DFT results

Q: What does DFT (r2SCAN) give for Au2PtIn [P4/mmm, No. 123]?
A: The bulk modulus is 160 GPa.